Simulation summary

tetragonal yttrium dicarbide, [110] axis strained uniaxially by -2%; LDA+SOC; density of states within about 0.2 eV of the Fermi level 0.263 states/eV per atom; mean Fermi velocity 9.077 10⁵ m/s